Simulation summary

With DFT-r2SCAN, we obtain for a vacancy of Hf next to a vacancy of O in monoclinic HfO2 (space group P21/c) a lowest energy found relative to the nearest pair (charge -2, 3.57 Å apart) of 1.64 eV, a lowest energy found relative to the nearest pair (charge -2, 3.73 Å apart) of 2.01 eV, a lowest energy found relative to the nearest pair (charge -2, 3.92 Å apart) of 1.81 eV, a lowest energy found relative to the nearest pair (charge -2, 4.28 Å apart) of 1.93 eV, a lowest energy found relative to the nearest pair (charge -2, 4.52 Å apart) of 1.75 eV and a lowest energy found relative to the nearest pair (charge -2, 4.87 Å apart) of 1.76 eV.